Computed values

We ran r2SCAN+rVV10 on Ga2Zn10Ni8MgGe3 (Cm, No. 8) and found that its energy of formation is -0.2 eV per atom. When a BiPd5RhMg5(001) slab (P4/nmm, No. 129) is calculated with DFT-r2SCAN (remark: on (001), S nearest to Bi, H to Rh), the barrier to splitting gaseous H2S in r2SCAN is 0.45 eV, the barrier to splitting adsorbed H2S in r2SCAN is 0.61 eV and the transition-state energy for splitting H2S in r2SCAN is 0.45 eV. When ThTeSe (Pnma, No. 62) is calculated with DFT-r2SCAN, the energy of formation is -1.8 eV per atom. We ran r2SCAN+rVV10 on a Sr4BaO5(10-14) slab (R-3m, No. 166) and found that its semilocal ionisation energy is 2.68 eV and its semilocal electron affinity is -0.72 eV. We ran r2SCAN+U+rVV10 on an AlNi2NaO6(010) slab (Cc, No. 9) (spin-paired calculation) and found that its surface energy is 2.1 J/m². We ran DFT-r2SCAN on ZnCu4Zr (F-43m, No. 216) and found that its net moment is 0.0 μB per atom. We ran r2SCAN+U on the (001) surface of FeTiO3 (P-1) (on: cation) and found that its adsorption energy of CO on a metal or metalloid ion is -0.57 eV, its adsorption energy of H2O on a metal or metalloid ion is -0.77 eV and its adsorption energy of CO on a metal or metalloid ion less that of H2O is 0.20 eV. We ran DFT-HSE06 on La2Zn2SbAsO2 (R3m) and found that its calculated band gap is 0.9 eV. When Y3LaN4 (Pmn2_1, No. 31) is calculated with DFT-r2SCAN, the shear modulus is 36 GPa and the Young's modulus is 98 GPa. We ran DFT-r2SCAN on IrBi18Y5O36 (P-3, No. 147) and found that its energy of formation is -1.7 eV per atom. When Ca3Zr4O4 (P-3m1) is calculated with DFT-r2SCAN, the volume is 16 Å³ per atom. We ran DFT-r2SCAN on Al2MgCaLi2N4 (P2_1, No. 4) and found that its shear modulus is 88 GPa and its Young's modulus is 209 GPa. When Al2CrMoTiC2 (R3m, No. 160) is calculated with DFT-r2SCAN, the energy of formation is -0.4 eV per atom. We ran r2SCAN+U on LiFeVO4 (Cmcm) and found that its largest atomic moment is 3.42 μB, its magnetisation is 0.00 T and its lead of parallel spins over the best other order is -8 meV per magnetic atom. We ran DFT-HSE06 on RbMo2O4 (C2/c) and found that its calculated least direct gap is 0.97 eV. When PtZr5Sb3 (P6_3/mcm, No. 193) is calculated with DFT-r2SCAN, the density is 8.80 g/cm³, the energy above competing phases is -4 meV/atom, the cohesive energy is 5.56 eV/atom and the states at Fermi level is 0.55 per eV per atom. We ran DFT-r2SCAN on AuTa6C4Sb (Pmmn, No. 59) and found that its density is 14.63 g/cm³, its cohesive energy is 7.54 eV/atom and its states at Fermi level is 0.227 per eV per atom. When post-perovskite IrCaO3 is calculated with DFT-r2SCAN, the energy of formation is -1.9 eV per atom. We ran DFT-r2SCAN on Fe2Sr2BaN4 (Immm, No. 71) and found that its net moment is 0.0 μB per atom. When Na12(CN2)5 (C2/m) is calculated with DFT-HSE06, the calculated band gap is 0.8 eV. When Ba3GeI2 (C2/m, No. 12) is calculated with DFT-r2SCAN, the energy of formation is -1.4 eV per atom. When W2KRbO6 (Fm-3m, No. 225) is calculated with DFT-r2SCAN, the calculated band gap is 0.0 eV. When Sr6Ga2O8(NH2)F (C2) is calculated with DFT-r2SCAN, the hole self-trapping energy is 0.98 eV and the depth of the self-trapped hole's level is 2.45 eV. When Cd3Mg2TeSe4 (I-4m2, No. 119) is calculated with r2SCAN+rVV10, the shear modulus is 15 GPa and the Young's modulus is 40 GPa.